Calculated properties

## hexagonal BZO (BaZrO₃) [#194]
r²SCAN results
electronic permittivity by r2SCAN: 4.29
experimental value: BaZrO3 (Pm-3m): electronic permittivity = 4

## tetragonal SnGa₂MgN₄ [#121]
HSE results
calculated least direct gap: 2.44 eV
density: 5.61 g/cm³
energy above competing phases: 46 meV/atom

## orthorhombic InMg₂CuSe₄ [#31]
derived from a search for surface states (r2SCAN) results
share of the crystal's semilocal gap that the face keeps: 97 %

## monoclinic WCaSrBaO₆ [#7], (001) facet, on: cation
r²SCAN results
adsorption energy of CO on a metal or metalloid ion: -0.28 eV

## tetragonal Sn₃Ni₁₂Sc [#123], (112) facet
r²SCAN results
surface energy: 1.78 J/m2

## cubic AlIr₇ [#225], (111) facet
r²SCAN results
surface energy: 2.34 J/m2

## orthorhombic Sc₂Ge [#62], (112) facet
r2SCAN+rVV10 results
work function: 3.66 eV

## triclinic Hg₄CaCs₇Ge₄Te₁₆ [#1]
HSEsol results
volume: 36.6 Å³/atom